| compound | symmetry | functional | average volume per atom [Å^3/atom] |
|---|---|---|---|
| In3Se2S2 | C2/m | DFT-LDA | 22.8 |